First-principles data

Calculations on AgAlZr₂ in Cmmm, no. 65 with hybrid DFT (HSE06) yield a volume of 19.4 Å³ per atom.

With DFT (r2SCAN), we obtain for GeTi in P4/mmm, no. 123 a density of states within about 0.2 eV of the Fermi level of 0.517 states/eV per atom, a Drude plasma energy (mean over directions) of 5.489 eV, a Drude plasma energy (in the basal plane) of 5.977 eV, a Drude plasma energy (along c) of 4.352 eV, a resistivity times mean free path, ρλ (mean over directions) of 10.55 10⁻¹⁶ Ω m² and a resistivity times mean free path, ρλ (in the basal plane) of 9.315 10⁻¹⁶ Ω m².